Simulation summary

ZnV2S4 (Fd-3m) was studied in r2SCAN meta-GGA, where its mean atomic volume equals 18.1 A^3/atom. Ta5Ga2C3 (R-3m) was studied in r2SCAN meta-GGA, where its mean atomic volume equals 13.5 A^3/atom.